DFT results

We ran PBE0-D3(BJ)//ωB97X-D3(BJ) on gaseous ZnEt(OMe) (name: ethyl(methoxo)zinc) (remark: not checked against measurements) and found that its IP_vert is 9.25 eV and its adiabatic IP is 8.82 eV.
We ran LAK on r2SCAN geometries on an O atom (neighbours Zn at 1.96 Å (which has 4 O), Zn at 1.98 Å (4 O), Zn at 2.13 Å (4 O), In at 2.17 Å (5 O); 2.84 Å from the defect) at an O vacancy (charge 0; the missing O was bonded to 4 Zn; nearest metals Zn at 1.7 Å, Zn at 1.9 Å, Zn at 2.1 Å, Zn at 2.8 Å and Zn at 2.9 Å) in amorphous In-Zn-O with In:Zn = 1:5 (remark: such values missed their lab check; a learned potential made the glass; it may ionize in a larger cell; the sign means little, as η is near 1) and found that its electric quadrupole coupling constant C_Q of the O-17 nucleus is -4.07 MHz and its quadrupolar asymmetry is 0.99.
We ran DD-RSH-CAM on the As interstitial in cubic diamond (C) (remark: this charge state isn't settled) and found that its As–C nearest-neighbour bond length for charge +2 is 1.74 Å and its As–C nearest-neighbour bond length for charge +1 is 1.70 Å.
When the gas-phase dissociative ionization e⁻ + ZnMe(OMe) → ZnMe + OCH3⁺ (rearranged) + 2 e⁻ is calculated with CCSD(T)//ωB97X-D3(BJ) (remark: not checked against measurements), the thermochemical threshold at 0 K is 11.04 eV.